Calculated properties

compound & space group & system & experiment & theory & remark & result \\
\hline
CoCp(CO)2 adsorbed on α-quartz SiO2(0001) with 9.7 geminal silanols per nm² & - & non-dissociative adsorption, θ = 0.70 nm⁻² & - & r²SCAN+rVV10 & - & shortest nonbonded Co···O distance between adsorbate Co and surface O 3.40 Å; largest Co-C bond length change upon adsorption 0.043 Å; largest C-C bond length change upon adsorption 0.025 Å \\
one adsorbed Mo atom on an Ag(111) substrate & - & - & - & r²SCAN+rVV10 & - & shortest adatom–Ag bond length at the global-minimum site 2.82 Å; height above the topmost atom of the clean surface at the most stable adsorption site 2.22 Å; Bader charge at the most stable site 0.37 e; size of the adatom's Hirshfeld spin moment at its lowest-energy binding site 4.67 μB; relative energy of the hcp site with respect to the fcc site 0.009 eV \\
the gas-phase ion-pair formation e⁻ + SiMeCl2 → SiCl2⁻ + CH3⁺ + e⁻ & - & - & - & r²SCAN-D4//ωB97X-D3(BJ) & not checked against measurements & reaction threshold energy from thermochemistry at 0 K 10.94 eV \\
non-crystalline In-Ga oxide of metal composition In:Ga = 2:1 & - & In atom (bonded to 6 O; to 5 O without the defect; 2.37 Å from the defect) at interstitial H (charge -1; as a hydroxyl; nearest metals In at 2.4 Å, In at 2.5 Å, In at 2.6 Å, Ga at 2.8 Å and In at 3.1 Å) & - & r2SCAN & such values missed their lab check, which had only other elements; a learned potential made the glass; the structure isn't a minimum in HSE06; it may ionize in a larger cell; metals trap two of the electrons, and in HSE06 such forms are almost never as stable as charge +1 & nuclear quadrupole interaction constant C_Q(¹¹⁵In) 184 MHz; EFG asymmetry parameter η 0.29 \\
carborundum (SiC) & F-43m & Tl_Si at the (111) intrinsic stacking fault, net charge -1 e & - & r²SCAN (VASP) & - & net atomic charge of Tl from Bader analysis, site nearest the fault plane 0.8 e; d_min(Tl–C) at the site closest to the fault plane 2.158 Å; off-site shift Δr(Tl) at the site closest to the fault 0.04 Å; Q_Bader(Tl), far from the fault 0.8 e; d_min(Tl–C) far from the fault 2.163 Å; off-site shift Δr(Tl) at a site remote from the fault 0.00 Å \\
h-boron nitride & P63/mmc & substitutional niobium impurity at the boron site (Nb_B), under the most favourable growth conditions for the dopant, Δμ_Nb = -0.87 eV and Δμ_B = -0.86 eV relative to the elemental phases & - & r²SCAN+rVV10 with HSE06 band edges & not converged with the cell's size; an unsure finite-size correction; not checked against measurements & formation energy at the VBM for charge state +2 1.37 eV \\
Ni2Si & Pnma & (111) surface, outer planes as cut: Ni/Ni/Si/Si at depths of 0.0/0.2/0.7/0.9 Å, axes: 5.0 × 3.7 × 7.0 Å & Ni2Si (Pnma): work function 4.94 eV & optB88-vdW//rev-vdW-DF2 & not checked against measurements & E_vac − E_F 4.9 eV \\
InGaZnO4 in a low-density amorphous state at 5.24 g/cm³ & - & O atom (bonded to 2 Ga and 1 Zn; 3.66 Å from the defect) at an O vacancy holding two H (charge 0; as two H on metals; the missing O was bonded to 2 In and 1 Ga; nearest metals Ga at 1.8 Å, In at 2.3 Å, In at 2.4 Å, Ga at 3.2 Å and Ga at 3.4 Å) & - & HSE06 on r²SCAN geometries & such values missed their lab check; a learned potential made the glass & C_Q (e²qQ/h) of ¹⁷O 5.48 MHz \\
α-aluminum(III) oxide & - & migration of the fluorine interstitial, path: the lowest for long-range travel within one plane, charge +1 & - & r2SCAN & a rival form or path lies close; not checked against measurements & migration barrier at a hydrostatic volumetric strain of -1.5% 1.886 eV; migration barrier at a hydrostatic volumetric strain of +1.5% 1.943 eV; migration energy at -2% biaxial strain in the (001) plane 1.822 eV; migration energy at +2% biaxial strain in the (001) plane 2.016 eV; diffusion barrier for the most favourable orientation under uniaxial [100] loading, strain -1% 1.896 eV; diffusion barrier for the most favourable orientation under uniaxial [100] loading, strain +1% 1.922 eV \\
polar dissociation of an isolated SnH(CF3) molecule to Sn(CF3)⁺ and H⁻ by electron impact & - & - & - & PBE0-D3(BJ)//ωB97X-D3(BJ) & not checked against measurements & reaction threshold energy from thermochemistry at 0 K 9.61 eV \\
CrB-type nickel monoboride & - & r²SCAN geometry, a < c < b setting & - & r2SCAN & - & v_F (Fermi-surface average) 5.75 ×10⁵ m/s \\
gas-phase negative ion formation via e⁻ + MoOF4 → MoOF3 + F⁻ & - & - & - & r²SCAN-D4//ωB97X-D3(BJ) & not checked against measurements & reaction threshold energy from thermochemistry at 0 K 1.47 eV \\
YAl3N4 & Cm & C on Y's site, an ordered alloy & - & G₀W₀@r²SCAN + r²SCAN relaxation energies & the host's gap may be too narrow; not converged with the cell's size; not checked against measurements & (+/−) thermodynamic transition level above the valence band edge 3.00 eV \\
clean TiN(100) surface & - & reaction Mo(NtBu)2(NMe2)2 → Mo(NtBu)2(NMe2)* + NMe2* (Mo(NtBu)2(NMe2)2 = bis(tert-butylimido)bis(dimethylamido)molybdenum) at a full inhibitor layer of butylphosphonic acid (bound by BuPO3H2 → PC4H10O3* + ½ H2; 5.6 per nm²), in-plane cell area 1.78 nm², pressure of the gas 10 Pa & - & transition-state theory on optB88-vdW//r²SCAN+rVV10 & not checked against measurements; a surface atom is drawn up, over an unknown barrier; from a constrained structure, not a true saddle; its electronic state is in doubt; the inhibitors move aside, over an unknown barrier; with estimated vibrations & Arrhenius activation energy for reaction from the adsorbed state (250 °C) 9.31 eV; log10 of the forward rate constant from the adsorbed state (s⁻¹) at 250 °C -81.1; log10 of the probability of reaction per gas-surface collision at 250 °C -94.0 \\
alpha-quartz germanium(IV) oxide & - & substitutional fluorine impurity at the oxygen site (F_O), charge 0, spin 1/2, about C1 symmetry, nucleus: O with 2 Ge at 1.74 to 1.78 Å, 1.78 Å from the atom with the most spin & - & r²SCAN on HSE06 geometries & this charge is never the stable one; in a test radical the isotropic part was over 25% off the all-electron value & isotropic hyperfine interaction with the oxygen-17 nucleus -62.4 MHz; A_dip(¹⁷O) (A∥ = A_iso + 2A_dip) -19.9 MHz \\
pristine Ru(0001) & - & ordered monolayer of the phosphonic acid C4H11O3P (R-PO(OH)2 → RPO3H* + ½ H2, R = butyl), Γ = 4.54 molecules nm⁻², 2/cell & - & rev-vdW-DF2 & this kind of calculation missed its lab check & film thickness from the topmost atom of the uncoated substrate to the topmost atom of the monolayer, ignoring hydrogen 7.1 Å \\
gas-phase conversion of AlCl3 to AlCl2I via protonolysis by HI with release of HCl & - & - & - & ωB97X-D3(BJ) & - & ΔS‡(298 K, 1 bar) relative to separated reactants on the singlet surface -136.9 J/(mol K); ZPE contribution to ΔH‡ relative to the separated reactants on the singlet surface -2.1 kJ mol⁻¹ \\
reaction Mo(cyclo[C(CHCH3)CHCHCHCHCH])(PhEt)* → Mo(PhEt)* + cyclo[C(CHCH3)CHCHCHCHCH]* on Mo(321) & - & PhEt: ethylbenzene & - & r²SCAN+rVV10//rev-vdW-DF2 & this method puts whole depositions too far uphill; close to its periodic image, so may depend on the cell's size & reaction energy with each species adsorbed separately -0.71 eV \\
gaseous OsI2⁺ & - & sextet, cation of: osmium diiodide & - & PBE0-D3(BJ)//ωB97X-D3(BJ) & - & E_el(quartet) − E_el(sextet) 0.27 eV \\
MgCuSn & F-43m & r2SCAN structure & - & HSE06 + Boltzmann transport with a constant relaxation time & the same calculation in r2SCAN missed its lab check on Hall coefficients for a constant mean free path & ordinary Hall coefficient R_0 in the weak-field limit at 295 K (negative for electron-like carriers) 1.69 ×10⁻¹⁰ m³/C \\
an O vacancy in a stack of amorphous Al2O3 between Ru(0001) electrodes & - & 3.5 Å from the electrode's outer plane at interface 1, in the amorphous Al2O3, at a site bonded to 3 Al, 10.5×10¹³ per cm² & - & LAK & one site in one model & Bader charge transfer from defect to electrode, in electrons gained by the electrode 1.17 \\
wurtzite-type AlN with zinc substituted on 4.17% and tantalum on 2.08% of the cation sites & - & zero external stress, single Al45Zn2TaN48 SQS cell, concerted ferroelectric switching via layered hexagonal geometry & - & r2SCAN & the same calculation in r2SCAN+rVV10 missed its lab check; real films switch at far lower fields & forward intrinsic coercive field (maximum-slope estimate from the switching path) 29.6 MV/cm; intrinsic coercive field for backward switching, from the steepest slope of the energy path 30.1 MV/cm \\
gas-phase ligand exchange Ir(acac)(CO)2 + Zn(C2H5)2 → Ir(C2H5)(CO)2 + Zn(C2H5)(acac) & - & acac: acetylacetonate & - & ωB97X-D3(BJ) & - & reaction entropy ΔS_r (298 K, 1 bar) 7.5 J/(mol K); change in zero-point energy on reaction -4.2 kJ mol⁻¹ \\
bare amorphous HfO2 & - & MoO2Cl2 adsorbed on a full inhibitor layer of butanethiol (bound by BuSH → C4H9S* + H*; 0.8 per nm²), 1.19 nm² cell, gas at 10 Pa & - & transition-state theory on r²SCAN+rVV10 & not checked against measurements; one patch of a glass that a learned potential made; with estimated vibrations & log10 θ_eq of the intact molecule at 400 °C, neglecting reactions 0.0 \\
the reactant complex of the gas-phase reaction MoOCl4 + C6H5OH → MoO(OC6H5)Cl3 + HCl & - & singlet; second reactant: a molecular model of a phenolic hydroxyl; surface modeled: an oxidised carbon mask, or a resist & - & PW6B95-D3(BJ)//ωB97X-D3(BJ) & not checked against measurements & enthalpy minus the summed enthalpies of the isolated reactants, all at 298 K -49.6 kJ mol⁻¹ \\
WOCl4 on an otherwise clean W(110) surface & - & non-dissociative adsorption, θ = 0.88 nm⁻² & - & r²SCAN+rVV10 & partly dissociated, with a bond stretched by over 18%; at best metastable, as a reacted form is lower in r2SCAN+rVV10 & shortest bond from adsorbate W to surface W 2.63 Å; d_min(Cl_ads-W_surf) 2.44 Å; d_min(O_ads-W_surf) 2.06 Å; largest W-O bond length change upon adsorption 0.415 Å; largest W-Cl bond length change upon adsorption 0.228 Å \\
reaction Mo(N(CH3)2)4* → Mo(N(CH3)2)3* + N(CH3)2* on Si-terminated tetragonal MoSi2(112) precovered with 3.6 N(CH3)2 per nm² & - & simulation cell of 1.65 nm² in the surface plane & - & harmonic transition-state theory on rev-vdW-DF2 & this method missed its lab check on clean surfaces' barriers; DFT didn't follow the whole path; may be too fast, as any rise to the separated fragments isn't counted & log10 of the forward rate constant in s⁻¹ at 200 °C -18.7; log10 of the forward rate constant in s⁻¹ at 300 °C -14.5; log10 of the forward rate constant in s⁻¹ at 400 °C -11.5; decadic logarithm of the reactive sticking coefficient at 300 °C in the absence of blocking by the layer -27.1 \\
Al2Sc & Fd-3m & scandium interstitial (Sc_i) & - & PBEsol + transition-state theory with r²SCAN vibrations & the same calculation in r2SCAN missed its lab check on diffusion in compounds; its lowest form is Sc on Al's site plus Al interstitial; a lower path may exist & log10 of the defect diffusion coefficient in cm²/s at 300 °C -7.6 \\
an isolated pair of neutral H and Li atoms & - & lowest electronic state found, positive if the Li end is positive & - & scalar-relativistic r²SCAN & - & electric dipole moment μ(r = 0.05 Å) 0.01 D; electric dipole moment μ(r = 0.07 Å) 0.03 D; electric dipole moment μ(r = 0.1 Å) 0.06 D; electric dipole moment μ(r = 0.125 Å) 0.11 D; electric dipole moment μ(r = 0.15 Å) 0.15 D; electric dipole moment μ(r = 0.2 Å) 0.23 D \\
gas-phase reaction Ni(dmap)2 + NH3 → Ni(NH2)(dmap) + Hdmap & - & dmap: 1-dimethylamino-2-propoxo & - & ωB97M-V//PBE0-D3(BJ) & not checked against measurements; unsure, as CCSD(T) disagrees; a ground state's spin is unsure & heat of reaction at 298 K (ΔH, negative if exothermic) 116.0 kJ mol⁻¹; reaction free energy at 298 K and 1 bar 89 kJ mol⁻¹; reaction free energy at 500 K and 1 bar 70 kJ mol⁻¹; reaction free energy at 700 K and 1 bar 51 kJ mol⁻¹ \\
otherwise clean Si(001)-2×1, with one Sb atom in the nearest like top site that isn't bonded to the site & - & reaction Cl* + H* → HCl(g) (recombinative desorption) at the two atoms of one dimer (Si-Cl and Si-H), 2.36 nm² cell & - & r²SCAN+rVV10 & this method missed its lab check on barriers; the saddle may be that of another motion & forward reaction barrier, E_a,fwd 2.69 eV; E_b,rev referenced to the adsorbed products 0.03 eV; energetic span of the reaction path, desorption included (largest rise from any state to a later one) 2.98 eV \\
O adatom on Ir(111) precovered with 2.9 PF3 per nm² & - & simulation cell of 1.03 nm² in the surface plane & - & RPBE//rev-vdW-DF2 & the same calculation in rev-vdW-DF2 missed its lab check on clean surfaces & formation energy referenced to gas-phase H2O and H2 0.98 eV; adsorption energy difference from the bare surface (positive if weaker) 0.13 eV \\